DFT results

We ran r2SCAN on Sr2IrAl3 (P6_3/mmc) and found that its formation energy per atom is -0.51 eV/atom.

We ran r2SCAN on TlCuPu2O8 (Cmmm) and found that its formation energy per atom is -1.99 eV/atom.

We ran r²SCAN+rVV10 on Cs2Mg2Te3 (C2/m) and found that its formation energy per atom is -1.21 eV/atom.

We ran r2SCAN on Mn4Zn5 (I4/mmm) and found that its formation energy per atom is -0.09 eV/atom.

We ran r2SCAN on ScRuPtAl (F-43m) and found that its formation energy per atom is -1.03 eV/atom.

We ran r²SCAN+rVV10 on KGaBr6 (P1) and found that its formation energy per atom is -0.98 eV/atom.

When Heusler ErPd2In is calculated with r2SCAN, the formation energy per atom is -0.91 eV/atom.

We ran r2SCAN on CaIn15Sn4 (P4/mmm) and found that its formation energy per atom is -0.03 eV/atom.

When NbFeB4 (Pbam) is calculated with r2SCAN, the formation energy per atom is -0.38 eV/atom.

When Mo3Fe (Cmmm) is calculated with r2SCAN, the formation energy per atom is 0.08 eV/atom.

We ran r2SCAN on Sr2BeO3 (Cmce) and found that its formation energy per atom is -2.97 eV/atom.

We ran r2SCAN on MnPd3Pt4 (I4/mmm) and found that its formation energy per atom is -0.27 eV/atom.

When Mg3In (P6_3/mmc) is calculated with r2SCAN, the formation energy per atom is -0.11 eV/atom.

When BaMg2AuZn (I4mm) is calculated with r2SCAN, the formation energy per atom is -0.40 eV/atom.

We ran r²SCAN+U on RbTiP2O7 (P2_1/c) and found that its formation energy per atom is -2.77 eV/atom.

We ran r2SCAN on Ga5O7(OH) (P6_3mc) and found that its formation energy per atom is -1.97 eV/atom.